Simulation summary

Compound; Symmetry; Case; Method; Remark; Result
intermetallic Ta₆CrMo₅; Immm; (010) biaxial strain, ε = +1.5%; DFT (r2SCAN); -; "density of states within about 0.4 eV of the Fermi energy 0.820 states/eV per atom; strain energy per atom 8.996 meV atom⁻¹; avg. in-plane stress (+ = tension) 5.856 GPa"
intermetallic CaLaIr₃Rh; R3̄m; -; LAK; doubtful: it includes the strain energy of another functional's geometry; ΔEf -0.67 eV/atom
CB₄Cl₆O; R3m; shear strain of +3% between the [0001] and [112̄0] directions; rev-vdW-DF2; doubtful: the result may have an error that comes from the set-up or the analysis; average electron effective mass 3.07 m_0
Ga2Si2O7; C2/m; -; TASK; -; average electron effective mass 0.45 m_0